First-principles data

[r²SCAN] SrGa2Al6 (No. 123): volume = 19 Å³ per atom